DFT results

zinc blende ZnO with uncompensated vacancies on 4.17% of the O sites, stress-free, Zn48O46 cell by r²SCAN (remark: the same calculation in HSE06 missed its lab check) → calculated VBM–CBM gap (counting any defect levels) 1.47 eV
gas-phase dissociation isoprene → CH3CCH2 + C2H3, parent molecule: 2-methyl-1,3-butadiene by CCSD(T)//ωB97X-D3(BJ) (remark: not checked against measurements) → bond cleavage energy at 0 K 4.81 eV